Calculated properties

PBEsol predicts that Fe₃MnNi₁₂ (P4/mmm, #123) has a lowest zone-center optical phonon frequency (negative if imaginary) of 91.55 cm⁻¹.

SevenNet-l3i5 (machine-learned potential) gives ordered Ba₀.₅Sr₀.₅GaH₅ (Imm2, #44) a lowest zone-center optical phonon frequency (negative if imaginary) of -201.7 cm⁻¹.

EAM (force field) gives Co₂PdFe₂ (C2/m, #12) a lowest zone-center optical phonon frequency (negative if imaginary) of 153.4 cm⁻¹.

optB88-vdW gives Pt₅CdSi (P4/mmm, #123) a lowest zone-center optical phonon frequency (negative if imaginary) of 55.63 cm⁻¹.

PET-OMat-S (machine-learned potential) predicts that ordered In₀.₈Ga₀.₂P (I4̄, #82) has a lowest zone-center optical phonon frequency (negative if imaginary) of 76.29 cm⁻¹.

Stillinger-Weber (force field) gives ordered ZnSe₀.₂Te₀.₈ (I4̄m2, #119) a lowest zone-center optical phonon frequency (negative if imaginary) of 46.87 cm⁻¹.

SevenNet-0 (machine-learned potential) predicts that FeCo₂Sn (P4/mmm, #123) (remark: doubtful: it relaxed to a cell whose proportions differ from the given one's by over 8%) has a lowest zone-center optical phonon frequency (negative if imaginary) of 63.20 cm⁻¹.

r2SCAN+rVV10 gives Pb₂GeCl₆ (R3̄m, #166) a lowest zone-center optical phonon frequency (negative if imaginary) of -111.7 cm⁻¹.